{"compound": "AlAg", "space_group": "P4/mmm, #123", "method": "PBE", "remark": "doubtful", "ΔE_mix vs. Fm-3m Al and Fm-3m Ag [meV per atom]": -8.958}
{"compound": "Al3Ag", "space_group": "Pm-3m", "method": "MACE-MPA-0 (machine-learned potential)", "remark": "doubtful: the cell and its end members may not have kept one structure", "ΔE_mix vs. Fm-3m Al and Fm-3m Ag [meV per atom]": 37.63}